Simulation summary

Zr$_6$InGa$_2$N$_3$ (space group C2/m), lattice fixed to that of Zr$_6$AlGa$_2$N$_3$ by GGA-PBEsol → theoretical E$_{gap}$ 0.00 eV
Sr$_2$IrCuN$_2$ (space group Pmmm), lattice fixed to that of Ca$_2$IrCuN$_2$ by r²SCAN → theoretical E$_{gap}$ 0.00 eV